First-principles data

r²SCAN ΔSCF on r²SCAN+rVV10 geometries run on bare, unpassivated amorphous InGaZnO4, surface Ga atom (bonded to 3 O, and to N of the adsorbate; 1.9 Å below the adsorbate-free surface's top heavy atom) beside reacted Ti(NMe2)4 (split into C6H18N3Ti (on O and Zn) and C2H6N (on Ga)), surface coverage 0.86 nm⁻² (remark: its lab check passed, but had no case like this; one small patch, and a learned potential made the glass; other products may be lower) finished: Ga 2p3/2 binding energy shift relative to the substrate peak = -0.26 eV, initial-state part of BE(Ga 2p3/2) − BE(substrate Ga 2p3/2) = -0.31 eV, final-state relaxation term in BE(Ga 2p3/2) − BE(substrate Ga 2p3/2) = 0.05 eV